Calculated properties

rhombohedral ordered SnCd0.75Hg0.25Se2 [R3m] by SCAN0 (remark: doubtful: it includes the strain energy of another functional's geometry) -> mixing enthalpy with respect to R3m SnHgSe2 and R3m SnCdSe2 0.737 meV per atom